Simulation summary

compound; space group; case; method; remark; result
Aurivillius-phase W2Bi2O9; Pbcn; hydrogen interstitial, in the growth that favours it most; r2SCAN with HSE06 band edges; -; ΔH_f (E_F = E_VBM + E_g/2) -0.12 eV
Sr2CuGaO3S; P4/nmm; F on S's site, in the growth that favours it most; r2SCAN with HSE06 band edges; further charges may be stable; ΔH_f (E_F = E_VBM + E_g/2) 1.94 eV
AsS2; P21; (2 1 -2) slab, top layer 2 S, then half a plane of As4S6, S, AsS (out of AsS2) and AsS, from the bulk band edges; DFT-HSE06; -; electron affinity 4.02 eV
MoCrF6; R-3; (01-12) slab, top layer F, then 2 F; r2SCAN+U; -; displacement of surface fluorine atoms away from the middle of the slab -0.10 Å
Ti4CN3; Pm-3m; (210) surface, ending in Ti2CN over Ti2N2; DFT-r2SCAN; -; E_vac − E_F 3.27 eV
Mn2Sr2BaSi4O14; C2; (1 0 0) slab, top layer half a plane of BaMn2, then 2 O; r2SCAN+U; -; atom-projected moment m of the Mn atoms closest to the surface 3.00 μ_B
zinc-blende GaSb; F-43m; Ga vacancy; r2SCAN+rVV10 with HSE06 band edges; further charges may be stable; "transition level (2-/+) above E_v 0.08 eV; transition level (2-/+) below E_c 0.80 eV; triple acceptor level (3-/2-) above E_v 0.14 eV; triple acceptor level (3-/2-) below E_c 0.73 eV"
Al8Fe3; C2/c; (1 0 -1) slab, top layer 2 Al, then Al; DFT-r2SCAN; -; isotropic surface stress f (tensile positive) -0.3 N/m
Cu2CdSnTeSe3; Cm; In on Cd's site, in the growth that favours it most; r2SCAN+rVV10 with HSE06 band edges; -; "defect formation energy at the valence band maximum (q = +1) -0.10 eV; defect formation energy at the valence band maximum (q = 0) 0.49 eV"
thortveitite-type In2Ge2O7; -; (0 1 0) slab, top layer In, then 2 O, from the bulk band edges; DFT-HSE06; -; E_vac − E_VBM 8.39 eV
alpha-Sr3P2O8; -; (0001) slab, top layer Sr, then 3 O, from the bulk band edges; DFT-r2SCAN; -; E_vac − E_VBM 4.60 eV
Bi2CaO4; C2/m; chlorine at the oxygen position, site 4i at 0.37 0 0.04; DFT-HSE06; further charges may be stable; "transition level (-/+) above E_v 2.85 eV; transition level (-/+) below E_c 0.06 eV"
GaAs; -; lithium–gallium defect pair (Li_i–Ga_As); DFT-HSE06; shallow levels aren't counted; "most positive stable net charge 1 e; lowest stable q -1 e"
BaTe3; P-421m; I on Te's site, site 4e at 0.2 0.7 0.5, in the growth that favours it most; r2SCAN+rVV10 with HSE06 band edges; further charges may be stable; ΔH_f (E_F = E_VBM + E_g/2) 0.74 eV
Cu3Al; Pmmn; dilute Sn solute; DFT-r2SCAN; it replaces Al; "solution energy E_sol at solute saturation 0.51 eV; relaxation volume ΔV_rel 8.1 Å³ per solute atom"
Li3Au; Fm-3m; (111) surface, ending in half a plane of Li over Li and Au; DFT-r2SCAN; -; displacement of surface lithium atoms away from the middle of the slab -0.36 Å
chalcopyrite InCuTe2; -; indium-on-copper antisite; r2SCAN+rVV10 with HSE06 band edges; further charges may be stable; "transition level (0/2+) above E_v 0.77 eV; transition level (0/2+) below E_c 0.25 eV"
SrAl4O7; C2/c; (100) surface, ending in half a plane of SrO over AlO2, from the bulk band edges; DFT-HSE06; -; electron affinity 0.65 eV
Hf7Ca2O16; R-3; interstitial calcium; DFT-HSE06; further charges may be stable; "transition level (0/2+) above E_v 4.44 eV; transition level (0/2+) below E_c 1.54 eV"
C8H10K4O13; C2; (2 0 -1) slab, top layer K, then KO, from the bulk band edges; r2SCAN+rVV10; -; E_vac − E_VBM 5.53 eV
WCaBa2O6; I4/m; barium-on-calcium antisite; r2SCAN with HSE06 band edges; -; "0–0 transition energy for electron capture starting from charge state +1 3.11 eV; E_rel (e⁻ capture at q = +1) 1.43 eV; average phonon energy ⟨ħω⟩ for electron trapping at a defect of charge +1 57 meV; classical barrier for nonradiative electron capture in the +1 charge state 0.49 eV; emission maximum assuming radiative electron capture by a center of charge +1 1.68 eV; emission FWHM at 300 K for electron capture in charge state +1 0.75 eV"
Al2Ca3O6; I4/mmm; (0 0 1) slab, top layer O, then Ca, from the bulk band edges; DFT-r2SCAN; -; E_vac − E_VBM 4.41 eV
BeP2; C2/c; germanium at the phosphorus position, site 4e at 0 0.56 0.25, in the growth that favours it most; r2SCAN with HSE06 band edges; -; "defect formation energy at the valence band maximum (q = 0) 1.56 eV; defect formation energy at the valence band maximum (q = -1) 1.82 eV"
diamond (C); -; substitutional tin impurity; DD-RSH-CAM; -; emission FWHM at 300 K for electron capture in charge state +1 0.38 eV